compound & space group & case & theory & remark & DOS at E_F [states/(eV atom)] \\
\hline
TiSi2 & Fddd & randomly placed F atoms on Si sites, 6.2 per 100 lattice sites, or 9% of the Si sites & LDA on PBEsol geometries & many defects may have changed form on relaxing & 0.46 \\